Simulation summary

We ran QSGW on AuAlSe₂ (R3̄m) and found that its minimum direct band gap (QSGW) is 3.32 eV.